Computed values

When an O vacancy near the interface of orthorhombic Hf₀.₅Zr₀.₅O₂(100) on amorphous Al₂O₃ (3-coordinated site (all Al) in amorphous Al₂O₃, 2.3 Å away from interface 1) is calculated with HSE06 (remark: one site in one model; a metastable level; a lower structure may be missing; this method missed its lab check; includes rebonding), the ε_vert(+1 → +2) − E_VBM(orthorhombic Hf₀.₅Zr₀.₅O₂) is 1.78 eV, the Franck-Condon relaxation energy in charge state +2 after the vertical transition from +1 is 2.81 eV and the mass-weighted displacement ΔQ between charge states +2 and +1 is 7.9 amu^½ Å.

When interstitial O near the interface of orthorhombic Hf0.5Zr0.5O2(100) on amorphous SiO2 (1.0 Å into the amorphous SiO2 from interface 2, bonded to 1 O at charge +2, bonded to 1 Hf + 1 Si at charge -2) is calculated with HSE06 (remark: one site in one model; a metastable level; includes a wider rearrangement of the stack; the defect moves or rebonds away from this site; its depth differs with its charge; this method missed its lab check), the ε_vert(-1 → -2) − E_VBM(orthorhombic Hf₀.₅Zr₀.₅O₂) is 3.20 eV, the Franck-Condon relaxation energy in charge state -2 after the vertical transition from -1 is 1.67 eV, the ε_vert(-2 → -1) − E_VBM(orthorhombic Hf₀.₅Zr₀.₅O₂) is 0.15 eV, the Franck-Condon relaxation energy in charge state -1 after the vertical transition from -2 is 1.37 eV and the mass-weighted displacement ΔQ between charge states -1 and -2 is 3.2 amu^½ Å.